First-principles data

compound & case & method & remark & change in ionisation energy from the bare film (from the bulk band edge, mean of both faces) [eV] \\
\hline
a free-standing (110) film of 8 cation layers cut from monoclinic (P21/c) ZrO2 & with 3 HCl taken up on each face per 39 Å² cell & one-shot HSE06 on r²SCAN+rVV10 orbitals and geometries & not checked against measurements; sensitive to the arrangement of H & 2.76 \\